First-principles data

Compound, Symmetry, Method, Elastic constant C33 [GPa], Elastic constant C44 [GPa], Drude plasma energy (mean over directions) [eV], Drude plasma energy (in the basal plane) [eV], "Resistivity times mean free path, ρλ (mean over directions) [10⁻¹⁶ Ω m²]", "Resistivity times mean free path, ρλ (in the basal plane) [10⁻¹⁶ Ω m²]"
TiNb₂CN₂, P6̄m2, r²SCAN, 775.0, 106.2, 4.116, 4.312, 9.384, 8.410